First-principles data

With rev-vdW-DF2, we obtain for 1T-zirconium ditelluride (shear strain of +2.4% between the [11-20] and [1-100] directions) a DOS within ~0.2 eV of EF of 0.338 states/eV per atom, a mean carrier speed at the Fermi energy of 4.800 10⁵ m/s, an E(ε) − E(0) of 1.477 meV atom⁻¹ and a shear stress of 0.687 GPa.

With r²SCAN, we obtain for ordered Ru3Al2Si0.5Ge0.5 (C2/m) ([100] axis strained uniaxially by +1%) a DOS within ~0.4 eV of EF of 0.544 states/eV per atom, an E(ε) − E(0) of 1.290 meV atom⁻¹ and a longitudinal stress in uniaxial tension (+) or compression (−) of 3.182 GPa.

Calculations on vanadium monotelluride (Cmcm) with HSE06 yield a computed band gap of 0.38 eV.

Calculations on WCoGe (tungsten cobalt germanide) (Pnma) (at the lattice parameters of TiCoGe) with AM05 yield a DOS within ~0.4 eV of EF of 0.752 states/eV per atom.